First-principles data

compound  symmetry  case  functional  remark  result
cubic ordered In0.25Al0.75As  No. 215  point defect Ca_In, ordered compound, μi set to the pure elements  rev-vdW-DF2 with HSE06 band edges  not checked against measurements  formation energy with Fermi level in mid gap -0.26 eV; most stable charge with Fermi level in mid gap -1 e
zeta-niobia  -  point defect Ni_i, Δμi = 0 for all elements, relative to the elemental phases  HSE  a lower state may be missing; a hybrid suits this metal reservoir poorly; not checked against measurements  formation energy with Fermi level in mid gap -2.48 eV; most stable charge with Fermi level in mid gap 2 e; formation energy with Fermi level at valence band top (charge +4) -8.42 eV; formation energy with Fermi level at valence band top (charge +3) -7.61 eV; formation energy with Fermi level at valence band top (charge +2) -6.56 eV; formation energy with Fermi level at valence band top (charge +1) -2.69 eV
romarchite (stannous oxide)  -  point defect Si_i, Δμi = 0 for all elements, relative to the elemental phases  HSE  an unsure finite-size correction; a lower state may be missing; not checked against measurements  formation energy with Fermi level in mid gap 1.40 eV; most stable charge with Fermi level in mid gap 2 e; formation energy with Fermi level at valence band top (charge +2) 1.07 eV
monoclinic Al7BN8  No. 8  point defect Ir_Al, chemically ordered alloy, 4b position with a first shell of 4 N at a mean radius of 1.90 Å, each μ fixed at its elemental-phase value  r2SCAN with HSE06 band edges  not checked against measurements  formation energy with Fermi level in mid gap 7.03 eV; most stable charge with Fermi level in mid gap 0.00 e
rutile GeO2  P42/mnm  interstitial Cu, with the pure elements as reservoirs  HSE  a lower state may be missing; not checked against measurements  formation energy with Fermi level in mid gap 2.73 eV; most stable charge with Fermi level in mid gap 2 e; formation energy with Fermi level at valence band top (charge +2) -1.05 eV; formation energy with Fermi level at valence band top (charge +1) 1.53 eV
monoclinic ordered Ga0.125Al0.875N  No. 8  point defect Nb_Al, chemically ordered alloy, 4b position with a first shell of 4 N at a mean radius of 1.89 Å, each μ fixed at its elemental-phase value  HSE  a hybrid suits this metal reservoir poorly; not checked against measurements  formation energy with Fermi level in mid gap 2.92 eV; most stable charge with Fermi level in mid gap 2 e; formation energy with Fermi level at valence band top (charge +2) -2.31 eV; formation energy with Fermi level at valence band top (charge +1) 0.40 eV; formation energy with Fermi level at valence band top (charge 0) 3.90 eV; formation energy with Fermi level at valence band top (charge -1) 9.02 eV
paraguanajuatite (bismuth triselenide)  -  point defect Cr_Bi, Δμi = 0 for all elements, relative to the elemental phases  HSE  a hybrid suits this metal reservoir poorly; not checked against measurements  formation energy with Fermi level in mid gap -0.81 eV; most stable charge with Fermi level in mid gap 0.00 e; formation energy with Fermi level at valence band top (charge 0) -0.81 eV
monoclinic ordered In0.125Al0.875N  No. 8  vanadium replacing Al, chemically ordered alloy, 4b position with a first shell of 4 N at a mean radius of 1.90 Å, each μ fixed at its elemental-phase value  r2SCAN with HSE06 band edges  not checked against measurements  formation energy with Fermi level in mid gap 1.66 eV; most stable charge with Fermi level in mid gap 1 e
rock-salt PbSe  Fm-3m  K on Pb's site, with the pure elements as reservoirs  r2SCAN+rVV10 with HSE06 band edges  not checked against measurements  formation energy with Fermi level in mid gap -1.31 eV; most stable charge with Fermi level in mid gap -1 e
HfZrO4  P21  interstitial Co, an ordered alloy, with the pure elements as reservoirs  r2SCAN with HSE06 band edges  a lower state may be missing; not checked against measurements  formation energy with Fermi level in mid gap 2.80 eV; most stable charge with Fermi level in mid gap 1 e
rock-salt lead sulphide  -  point defect Sb_S, Δμi = 0 for all elements, relative to the elemental phases  r2SCAN+rVV10 with HSE06 band edges  not checked against measurements  formation energy with Fermi level in mid gap 1.97 eV; most stable charge with Fermi level in mid gap -1 e
hawleyite (cadmium(II) sulfide)  -  point defect Br_S, Δμi = 0 for all elements, relative to the elemental phases  HSE  not checked against measurements  formation energy with Fermi level in mid gap -0.48 eV; most stable charge with Fermi level in mid gap 1 e; formation energy with Fermi level at valence band top (charge +1) -1.53 eV
triclinic ordered GeSe0.25S0.75  No. 2  point defect Sc_Ge, ordered alloy, Wyckoff site 2i with 3 S neighbors at an average distance of 2.44 Å, chemical potentials of the pure elements  HSE  a hybrid suits this metal reservoir poorly; not checked against measurements  formation energy with Fermi level in mid gap -3.01 eV; most stable charge with Fermi level in mid gap 1 e; formation energy with Fermi level at valence band top (charge +1) -3.83 eV; formation energy with Fermi level at valence band top (charge 0) -2.56 eV
orthorhombic silicon carbodiimide nitride  No. 41  point defect Zn_Si, Δμi = 0 for all elements, relative to the elemental phases  r2SCAN with HSE06 band edges  not checked against measurements  formation energy with Fermi level in mid gap 3.79 eV; most stable charge with Fermi level in mid gap -2 e
cubic ordered ZnSe0.25S0.75  No. 215  point defect Mo_i, ordered compound, μi set to the pure elements  r2SCAN with HSE06 band edges  a lower state may be missing; not checked against measurements  formation energy with Fermi level in mid gap 4.05 eV; most stable charge with Fermi level in mid gap 2 e
cubic ordered Mg0.125Zn0.875Se  No. 216  point defect P_Mg, ordered compound, μi set to the pure elements  HSE  not checked against measurements  formation energy with Fermi level in mid gap 4.68 eV; most stable charge with Fermi level in mid gap 1 e; formation energy with Fermi level at valence band top (charge +3) 2.35 eV; formation energy with Fermi level at valence band top (charge +2) 2.86 eV; formation energy with Fermi level at valence band top (charge +1) 3.44 eV; formation energy with Fermi level at valence band top (charge 0) 5.13 eV